Calculated properties

Q: What does r2SCAN give for Tc2TiSi (221) (Fm-3m)?
A: The work function is 4.26 eV.